First-principles data

Crystal, Symmetry, System, Functional, Remark, Result
tetragonal Cd2PbZnSe4, I-42m, -, WC, -, formation enthalpy -0.48 eV atom⁻¹
monoclinic MgPSe2Br, C2/m, -, GGA-PBEsol, -, mh* (harmonic average over directions) 0.742 m_e; isotropic shear modulus μ (Hill approximation) 18.21 GPa; Young's modulus (Voigt–Reuss–Hill average) 44.54 GPa; Poisson's ratio νH in the Hill approximation 0.223; polycrystalline longitudinal sound velocity 3.513 km/s
rhombohedral Na2SrPbBr6, R3, -, r²SCAN, -, mean atomic volume 33.6 Å³/atom
monoclinic Cd6SeTe3S2, C2, -, GGA-PBEsol, -, Cd-site bond length averaged over the 6 nearest neighbours 2.891 angstrom
trigonal Mg2ZnAs2, P3m1, (0001) in-plane biaxial strain of -1.5%, HSE12s, -, computed lowest direct bandgap 1.763 eV
hexagonal Ta2NbN3, P-62c, -, WC, -, computed energy band gap 0.00 eV
monoclinic ordered ReS1.2Se0.8, Cm, -, r2SCAN+D3(BJ), -, mean atomic volume 18.9 Å³/atom
tetragonal bismuth oxytelluride, I4/mmm, "+1.6% equibiaxial strain in (001), other strain components zero", GGA-PBEsol, -, "density of states N(E) averaged over approximately EF ± 0.2 eV 0.062 states/eV per atom; strain energy 6.701 meV atom⁻¹; average in-plane normal stress (+ tensile, − compressive) 3.252 GPa"
cubic LaAlBr6, Fm-3m, -, EV93, -, computed lowest direct bandgap 2.672 eV
rhombohedral Y2Pt3Si, R-3m, -, OFR2, -, density of states N(E) averaged over approximately EF ± 0.2 eV 0.388 states/eV per atom
CaRh3Ga2, P6/mmm, on the lattice of LaRh3Ga2, GGA-PBEsol, -, electron-phonon resistivity at 300 K 22.6 μΩ cm
tetragonal WMo8, I4/mmm, (100) in-plane biaxial strain of +1.2%, HSE, -, "density of states N(E) averaged over approximately EF ± 0.2 eV 0.424 states/eV per atom; strain energy 8.247 meV atom⁻¹; average in-plane normal stress (+ tensile, − compressive) 7.085 GPa"
In2Al2PAs3, R3m, on the lattice of In2Al2PSb3, HSE, -, computed lowest direct bandgap 0.239 eV
tetragonal Zn2Y6Ga3Si, I4mm, -, SevenNet-l3i5 (machine-learned potential), -, compression modulus 65 GPa
hexagonal Ti2Se, P63/mmc, using the Ti2Te cell parameters, PET-OMAD-S (machine-learned potential), without LO-TO splitting, highest phonon wavenumber at q = 0 (without LO–TO splitting) 251 cm-1
MgMnAu3Sn, R3m, -, N12, not the ground state, density of states N(E) averaged over approximately EF ± 0.4 eV 0.608 states/eV per atom; spin polarisation in the vicinity of the Fermi level -45.04 %; maximum atom-resolved spin moment 3.678 Bohr magnetons
orthorhombic HgBe3S2Se2, Pmm2, (001) in-plane biaxial strain of -0.8%, r²SCAN, without LO-TO splitting, highest phonon wavenumber at q = 0 (without LO–TO splitting) 605 cm-1
wadsleyite-type zinc silicate, -, -, GGA-PBEsol, without LO-TO splitting, highest phonon wavenumber at q = 0 (without LO–TO splitting) 890 cm-1
Hf3Te2, I4/mmm, +1.5% biaxial strain in the (001) plane, optB88-vdW, -, mean atomic volume 25.7 Å³/atom
HfTiIr4Zn2, P4/mmm, -, PET-OMat-S (machine-learned potential), -, formation enthalpy -0.71 eV atom⁻¹
cubic HfRuNiAl, F-43m, -, PET-OMat-S (machine-learned potential), -, mean atomic volume 14.8 Å³/atom
In6N2PAs3, P3m1, -, r²SCAN, -, density of states N(E) averaged over approximately EF ± 0.4 eV 0.085 states/eV per atom
monoclinic SrSnHgO2Br2, Cm, -, HSE, -, computed energy band gap 3.11 eV
tetragonal ordered Ba0.25Sr0.75Te, P4/mmm, -, rev-vdW-DF2, -, "second-order elastic constant C13 9.90 GPa; second-order elastic constant C33 87.73 GPa; second-order elastic constant C44 15.45 GPa; Poisson's ratio νH in the Hill approximation 0.239; polycrystalline longitudinal sound velocity 3.671 km/s; speed of sound (shear waves, polycrystal) 2.149 km/s"